Compound  System  Functional  Remark  Result
low-density a-InGaZnO4 (ρ = 5.24 g/cm³)  O atom (neighbours Ga at 1.84 Å (which has 4 O), Ga at 1.97 Å (5 O), Zn at 2.03 Å (5 O), In at 2.64 Å (5 O); 2.25 Å from the defect) at an O vacancy (charge +2; the missing O was bonded to 1 In and 2 Ga; nearest metals Ga at 2.0 Å, In at 2.6 Å, Zn at 2.8 Å, Ga at 2.8 Å and Ga at 3.2 Å), 1 eV broadening, energy scale calibrated to ZnO's measured peak  r2SCAN with half a core hole  not checked against measurements; a learned potential made the glass; includes a lasting rearrangement of the glass  O K-edge absorption cross section at the 1st of 3 peaks 1.06 Mb; O K-edge absorption cross section at the 2nd of 3 peaks 0.80 Mb; absolute height of the 3rd of 3 oxygen K-edge absorption peaks 1.07 Mb
In-Ga-Zn oxide (amorphous, 2:1:3 metal atomic ratio)  O atom (neighbours Zn at 1.93 Å (which has 4 O), Zn at 2.01 Å (3 O), Ga at 2.02 Å (4 O), Zn at 2.02 Å (4 O); 2.64 Å from the defect) at an O vacancy (charge 0; the missing O was bonded to 2 In, 1 Ga and 1 Zn; nearest metals In at 1.7 Å, Zn at 1.9 Å, Ga at 2.1 Å, In at 2.7 Å and Zn at 3.7 Å), 1 eV broadening, energy scale calibrated to ZnO's measured peak  LAK with a full core hole on r2SCAN geometries  not checked against measurements; a learned potential made the glass  O K-edge absorption cross section at the 1st of 2 peaks 0.90 Mb; O K-edge absorption cross section at the 2nd of 2 peaks 0.64 Mb
amorphous Ga-Zn oxide (Ga:Zn = 5:1)  O atom (neighbours Ga at 1.75 Å (which has 4 O), Ga at 1.78 Å (4 O)), defect-free, quenched sample 5, 1 eV broadening, energy scale calibrated to ZnO's measured peak  r2SCAN with half a core hole  not checked against measurements; a learned potential made the glass  O K-edge absorption cross section at the 1st of 5 peaks 0.85 Mb; O K-edge absorption cross section at the 2nd of 5 peaks 1.18 Mb; absolute height of the 3rd of 5 oxygen K-edge absorption peaks 0.69 Mb; σ_abs at the 4th of 5 O K-edge maxima 0.58 Mb; σ_abs at the 5th of 5 O K-edge maxima 0.48 Mb
amorphous oxide of In and Ga in the atomic ratio 3:1  O atom (of a hydroxyl; neighbours In at 2.24 Å (which has 6 O), In at 2.40 Å (6 O), In at 2.47 Å (6 O); H at 0.977 Å; 0.98 Å from the defect) at interstitial H (charge +1; as a hydroxyl; nearest metals In at 2.4 Å, In at 2.6 Å, In at 2.6 Å, In at 2.8 Å and In at 2.9 Å), 1 eV broadening, energy scale calibrated to ZnO's measured peak  r2SCAN with half a core hole  not checked against measurements; a learned potential made the glass  O K-edge absorption cross section at the 1st of 3 peaks 0.76 Mb; O K-edge absorption cross section at the 2nd of 3 peaks 1.23 Mb; absolute height of the 3rd of 3 oxygen K-edge absorption peaks 1.13 Mb
amorphous oxide of In and Ga in the atomic ratio 2:1  O atom (neighbours Ga at 1.84 Å (which has 4 O), In at 2.14 Å (5 O), In at 2.15 Å (6 O)), defect-free, quenched sample 6, 1 eV broadening, energy scale calibrated to ZnO's measured peak  LAK with a full core hole on r2SCAN geometries  not checked against measurements; a learned potential made the glass  O K-edge absorption cross section at the 1st of 4 peaks 1.01 Mb; O K-edge absorption cross section at the 2nd of 4 peaks 0.63 Mb; absolute height of the 3rd of 4 oxygen K-edge absorption peaks 0.66 Mb; σ_abs at the 4th of 4 O K-edge maxima 0.36 Mb
In-Ga-Zn oxide (amorphous, 1:1:2 metal atomic ratio)  O atom (neighbours Zn at 1.95 Å (which has 4 O), Zn at 2.00 Å (4 O), Zn at 2.04 Å (4 O), Zn at 2.07 Å (4 O)), defect-free, quenched sample 6, 1 eV broadening, energy scale calibrated to ZnO's measured peak  LAK with a full core hole on r2SCAN geometries  not checked against measurements; a learned potential made the glass  O K-edge absorption cross section at the 1st of 2 peaks 1.02 Mb; O K-edge absorption cross section at the 2nd of 2 peaks 0.48 Mb
In-Ga-Zn oxide (amorphous, 2:3:1 metal atomic ratio)  O atom (neighbours Ga at 1.88 Å (which has 5 O), Zn at 1.90 Å (4 O), In at 2.27 Å (5 O), Zn at 2.28 Å (5 O)), defect-free, quenched sample 1, 1 eV broadening, energy scale calibrated to ZnO's measured peak  r2SCAN with a full core hole  not checked against measurements; a learned potential made the glass  O K-edge absorption cross section at the 1st of 3 peaks 0.99 Mb; O K-edge absorption cross section at the 2nd of 3 peaks 0.63 Mb; absolute height of the 3rd of 3 oxygen K-edge absorption peaks 0.59 Mb
amorphous oxide of In and Ga in the atomic ratio 1:2  O atom (neighbours Ga at 1.86 Å (which has 5 O), Ga at 1.89 Å (6 O), Ga at 1.94 Å (5 O)), defect-free, quenched sample 2, 1 eV broadening, energy scale calibrated to ZnO's measured peak  LAK with a full core hole on r2SCAN geometries  not checked against measurements; a learned potential made the glass  O K-edge absorption cross section at the 1st of 3 peaks 1.18 Mb; O K-edge absorption cross section at the 2nd of 3 peaks 1.03 Mb; absolute height of the 3rd of 3 oxygen K-edge absorption peaks 0.31 Mb
amorphous oxide of In and Zn in the atomic ratio 2:1  O atom (neighbours In at 2.06 Å (which has 6 O), In at 2.10 Å (5 O), In at 2.15 Å (6 O)), defect-free, quenched sample 1, 1 eV broadening, energy scale calibrated to ZnO's measured peak  r2SCAN with a full core hole  not checked against measurements; a learned potential made the glass  O K-edge absorption cross section at the 1st of 3 peaks 1.00 Mb; O K-edge absorption cross section at the 2nd of 3 peaks 0.64 Mb; absolute height of the 3rd of 3 oxygen K-edge absorption peaks 0.66 Mb
amorphous Ga-Zn oxide (Ga:Zn = 1:1)  O atom (neighbours Ga at 1.88 Å (which has 4 O), Ga at 1.88 Å (4 O), Ga at 1.97 Å (5 O)), defect-free, quenched sample 5, 1 eV broadening, energy scale calibrated to ZnO's measured peak  r2SCAN with half a core hole  not checked against measurements; a learned potential made the glass  O K-edge absorption cross section at the 1st of 2 peaks 1.51 Mb; O K-edge absorption cross section at the 2nd of 2 peaks 0.47 Mb
In-Ga-Zn oxide (amorphous, 1:3:6 metal atomic ratio)  O atom (of a hydroxyl; neighbours Zn at 2.05 Å (which has 4 O), Zn at 2.06 Å (4 O), Zn at 2.09 Å (4 O); H at 1.005 Å; 1.0 Å from the defect) at interstitial H (charge +1; as a hydroxyl; nearest metals Zn at 2.3 Å, Zn at 2.4 Å, Zn at 2.8 Å, Zn at 2.9 Å and In at 2.9 Å), 1 eV broadening, energy scale calibrated to ZnO's measured peak  r2SCAN with half a core hole  not checked against measurements; a learned potential made the glass  O K-edge absorption cross section at the 1st of 3 peaks 1.32 Mb; O K-edge absorption cross section at the 2nd of 3 peaks 1.34 Mb; absolute height of the 3rd of 3 oxygen K-edge absorption peaks 0.55 Mb
amorphous oxide of In and Zn in the atomic ratio 5:1  mean spectrum of 8 random O atoms, defect-free, quenched sample 2, 1 eV broadening, energy scale calibrated to ZnO's measured peak  r2SCAN with a full core hole  not checked against measurements; a learned potential made the glass  O K-edge absorption cross section at the 1st of 3 peaks 0.94 Mb; O K-edge absorption cross section at the 2nd of 3 peaks 0.65 Mb; absolute height of the 3rd of 3 oxygen K-edge absorption peaks 0.65 Mb
amorphous Ga-Zn oxide (Ga:Zn = 1:5)  O atom (neighbours Ga at 1.80 Å (which has 4 O), Zn at 1.89 Å (4 O), Zn at 1.90 Å (4 O)), defect-free, quenched sample 3, 1 eV broadening, energy scale calibrated to ZnO's measured peak  r2SCAN with a full core hole  not checked against measurements; a learned potential made the glass  O K-edge absorption cross section at the 1st of 2 peaks 1.22 Mb; O K-edge absorption cross section at the 2nd of 2 peaks 0.44 Mb
amorphous oxide of In and Zn in the atomic ratio 1:5  O atom (neighbours Zn at 1.96 Å (which has 4 O), Zn at 2.03 Å (4 O), Zn at 2.03 Å (4 O), In at 2.16 Å (5 O)), defect-free, quenched sample 6, rearranged to a lower form, 1 eV broadening, energy scale calibrated to ZnO's measured peak  r2SCAN with half a core hole  not checked against measurements; a learned potential made the glass  O K-edge absorption cross section at the 1st of 5 peaks 1.11 Mb; O K-edge absorption cross section at the 2nd of 5 peaks 0.93 Mb; absolute height of the 3rd of 5 oxygen K-edge absorption peaks 0.83 Mb; σ_abs at the 4th of 5 O K-edge maxima 0.61 Mb; σ_abs at the 5th of 5 O K-edge maxima 0.49 Mb
In-Ga-Zn oxide (amorphous, 3:2:1 metal atomic ratio)  O atom (neighbours Ga at 1.84 Å (which has 5 O), In at 2.03 Å (5 O), In at 2.15 Å (6 O)), defect-free, quenched sample 4, 1 eV broadening, energy scale calibrated to ZnO's measured peak  r2SCAN with half a core hole  not checked against measurements; a learned potential made the glass  O K-edge peak absorption cross section (single peak) 1.31 Mb
amorphous oxide of In and Zn in the atomic ratio 1:2  O atom (neighbours Zn at 1.98 Å (which has 4 O), Zn at 2.10 Å (4 O), In at 2.11 Å (5 O), In at 2.15 Å (5 O)), defect-free, quenched sample 6, 1 eV broadening, energy scale calibrated to ZnO's measured peak  r2SCAN with half a core hole  not checked against measurements; a learned potential made the glass  O K-edge absorption cross section at the 1st of 2 peaks 1.09 Mb; O K-edge absorption cross section at the 2nd of 2 peaks 0.93 Mb
amorphous oxide of In and Ga in the atomic ratio 1:1  O atom (neighbours Ga at 1.83 Å (which has 4 O), In at 2.08 Å (5 O), In at 2.22 Å (6 O)), defect-free, quenched sample 5, 1 eV broadening, energy scale calibrated to ZnO's measured peak  LAK with a full core hole on r2SCAN geometries  not checked against measurements; a learned potential made the glass  O K-edge absorption cross section at the 1st of 4 peaks 0.98 Mb; O K-edge absorption cross section at the 2nd of 4 peaks 0.67 Mb; absolute height of the 3rd of 4 oxygen K-edge absorption peaks 0.70 Mb; σ_abs at the 4th of 4 O K-edge maxima 0.57 Mb
In-Ga-Zn oxide (amorphous, 3:1:1 metal atomic ratio)  O atom (neighbours In at 2.13 Å (which has 5 O), In at 2.13 Å (6 O), In at 2.14 Å (6 O), In at 2.35 Å (5 O)), defect-free, quenched sample 8, 1 eV broadening, energy scale calibrated to ZnO's measured peak  r2SCAN with a full core hole  not checked against measurements; a learned potential made the glass  O K-edge absorption cross section at the 1st of 2 peaks 1.16 Mb; O K-edge absorption cross section at the 2nd of 2 peaks 0.85 Mb
In-Ga-Zn oxide (amorphous, 1:4:1 metal atomic ratio)  O atom (of a hydroxyl; neighbours Ga at 1.91 Å (which has 4 O), Zn at 2.19 Å (4 O), In at 2.37 Å (6 O); H at 0.989 Å; 0.99 Å from the defect) at interstitial H (charge +1; as a hydroxyl; nearest metals Ga at 2.3 Å, Zn at 2.3 Å, Ga at 2.4 Å, Ga at 2.5 Å and In at 2.8 Å), 1 eV broadening, energy scale calibrated to ZnO's measured peak  LAK with a full core hole on r2SCAN geometries  not checked against measurements; a learned potential made the glass  O K-edge absorption cross section at the 1st of 3 peaks 1.28 Mb; O K-edge absorption cross section at the 2nd of 3 peaks 1.26 Mb; absolute height of the 3rd of 3 oxygen K-edge absorption peaks 0.39 Mb